{"formula": "Ga4AlP2As3", "sg": "R3m", "case": "-3% isotropic strain within the (0001) plane", "xc": "SevenNet-l3i5 (machine-learned potential)", "energy relative to the unstrained cell [meV/atom]": 19.22, "mean in-plane stress, positive in tension [GPa]": -4.785}